Calculated properties

DFT-LDA predicts that a (110)-oriented film of Li (≈7 Å thick, Li → Ag substitution at the outermost Li sites) has a work function φ of 4.22 eV.